Simulation summary

crystal & symmetry & case & functional & unit-cell edge length a [angstrom] & b [angstrom] & c-axis length [angstrom] & ρ_calc [g cm⁻³] & average nearest-neighbor distance [angstrom] & minimum distance from I to its nearest neighbors [angstrom] & expt. \\
\hline
SbSI & P21/m & -1% uniaxial strain parallel to [100] & PBE+D3(BJ) & 9.205 & 4.050 & 10.14 & 4.934 & 2.725 & 3.117 & unstrained SbSI (phase not stated): density = 5.2 g/cm³ (X-ray) \\